DFT results

SiHCl3* scission to SiHCl2* + Cl* on Si-terminated IrSi (011) (axis convention b < a < c) precovered by 7.6 Si nm⁻² (cell cross-section 1.57 nm^2) was studied in rev-vdW-DF2 (remark: this method missed its lab check on clean surfaces' barriers; the saddle is mainly another motion than the bond's breaking), where its transition-state energy relative to the adsorbed reactant equals 0.37 eV and its apparent activation barrier, referenced to the gas-phase reactant equals -0.09 eV.
the reaction H2* → 2 H* on Al-terminated RuAl(100) precovered with 3.7 N(CH3)2 per nm² (cell cross-section 1.07 nm^2) was studied in RPBE//rev-vdW-DF2 (remark: the layer rearranges into a lower form than its reference; the layer has a lower arrangement that the search missed; counts from the reactant's rearranged layer), where its transition-state energy relative to the adsorbed reactant equals 1.11 eV.
the H-transfer step from adsorbed CH3C(O)CHCCCH to the Rh(100) surface, CH3C(O)CHCCCH* → CH2C(O)CHCCCH* + H* was studied in optB88-vdW//rev-vdW-DF2 (remark: the same calculation in rev-vdW-DF2 missed its lab check), where its transition-state energy relative to the adsorbed reactant equals 0.50 eV.
the reaction SiH2Cl2* → SiHCl2* + H* on Si-terminated tetragonal WSi2(112) precovered with 4.8 CH3 per nm² (cell cross-section 1.24 nm^2) was studied in optB88-vdW//rev-vdW-DF2 (remark: the same calculation in rev-vdW-DF2 missed its lab check on clean surfaces' barriers; the surface itself rearranges; the saddle is mainly another motion than the bond's breaking), where its transition-state energy relative to the adsorbed reactant equals 0.95 eV, its apparent activation barrier, referenced to the gas-phase reactant equals 0.59 eV and its transition-state energy relative to that on the clean surface, both referenced to the gas phase equals 0.72 eV.
the reaction Si3H8* → SiH3SiH2* + SiH3* on Si-terminated C54-TiSi2(111) precovered with 15.4 F per nm² (1.36 nm² cell) was studied in rev-vdW-DF2 (remark: this method missed its lab check on clean surfaces' barriers; the surface itself rearranges; the layer rearranges into a lower form than its reference; an adsorbed state may be short-lived; it may split as it lands; the layer has a lower arrangement that the search missed; counts from the reactant's rearranged layer; the top may be too high, as its layer is in a higher form than the reactant's; may include a further rebuilding of the surface; only an estimate, as no saddle converged), where its transition-state energy relative to the adsorbed reactant equals 2.79 eV.
MoO2Cl* → MoO2* + Cl* on O-precovered, Si-terminated Mo3Si(110) (8.9 O/nm²) (cell cross-section 1.35 nm^2) was studied in RPBE//rev-vdW-DF2 (remark: the surface itself rearranges; the layer rearranges into a higher form than its reference, and a lower one may exist; the layer has a lower arrangement that the search missed), where its transition-state energy relative to the adsorbed reactant equals 1.09 eV.
Within optB88-vdW//rev-vdW-DF2, CH3CH2I* → CH2CH2I* + H* on Mo(110) precovered with 2.9 (CH3)3CN/nm² (cell cross-section 1.75 nm^2) (remark: the same calculation in rev-vdW-DF2 missed its lab check on clean surfaces' barriers; the barrier may be too high, as the path starts above the reactants' lowest state; the path may rise further; only an estimate, as no saddle converged; further bonds break past the saddle) is found to have a transition-state energy relative to the adsorbed reactant of 0.82 eV.
Within rev-vdW-DF2, the reaction Ir(cyclo[CCH2CH2CHCHCH2CH2CH])(MeCp)* → Ir(MeCp)* + cyclo[CCH2CH2CHCHCH2CH2CH]* on Ir(111) precovered with 5.0 O per nm² (cell cross-section 1.61 nm^2) (remark: this method missed its lab check on clean surfaces' barriers; an adsorbate's ring lies on the surface, and has nearly left its metal; only an estimate, as no saddle converged) is found to have a transition-state energy relative to the adsorbed reactant of 2.07 eV.